DFT results

| crystal | system | functional | remark | ¹⁷O NMR quadrupolar coupling parameter C_Q [MHz] |
|---|---|---|---|---|
| amorphous InGaZnO$_{4}$ quenched at 270 K/ps | O atom (bonded to 2 In, 1 Ga and 1 Zn; to 2 In and 1 Ga without the defect; 3.86 Å from the defect) at an O vacancy holding two H (charge +2; as one H on metal and a hydroxyl; the missing O was bonded to 3 Zn; nearest metals Zn at 1.8 Å, Zn at 2.2 Å, Zn at 2.5 Å, Zn at 3.2 Å and In at 3.7 Å) | LAK on r2SCAN geometries | such values missed their lab check; a learned potential made the glass | -1.74 |